Simulation summary

m-hafnium oxide, C_O center, Wyckoff position 4e, coordinated by 3 Hf and 1 O at an average distance of 2.19 Å by DFT-HSE06 (remark: this charge state isn't settled) => nearest-neighbour C–O distance, charge state +6 1.28 Å, off-center displacement of C (charge state +6) 2.42 Å